Computed values

Formula & Symmetry & System & Theory & Remark & Result \\
\hline
monoclinic ZrO2 & P21/c & Mg on Zr's site & DFT (r2SCAN) & - & d$_{NN}$(Mg–O) at q = 0 2.05 angstrom; displacement of Mg from the lattice site in charge state 0 0.24 angstrom \\
tetragonal HfO$_{2}$ & - & Mg$_{\mathrm{i}}$ center & hybrid DFT (HSE06) & this charge state isn't settled & d$_{NN}$(Mg–O) at q = +2 1.99 angstrom; d$_{NN}$(Mg–O) at q = 0 1.96 angstrom \\
Dy2O3 & Ia-3 & Mg on Dy's site, on the 8a site with 6 O neighbours at a mean 2.28 Å & DD-RSH-CAM & - & d$_{NN}$(Mg–O) at q = -1 2.20 angstrom; displacement of Mg from the lattice site in charge state -1 0.02 angstrom \\
ordered Hf$_{0.5}$Zr$_{0.5}$O$_{2}$ & P2$_{1}$, No. 4 & Mg$_{\mathrm{i}}$ center, an ordered alloy & DD-RSH-CAM & - & d$_{NN}$(Mg–O) at q = +2 1.88 angstrom; d$_{NN}$(Mg–O) at q = +1 1.90 angstrom; d$_{NN}$(Mg–O) at q = 0 1.87 angstrom \\
α-BeO & - & Mg$_{\mathrm{i}}$ center & hybrid DFT (HSE06) & the guest may have taken a host atom's site & d$_{NN}$(Mg–O) at q = 0 1.88 angstrom \\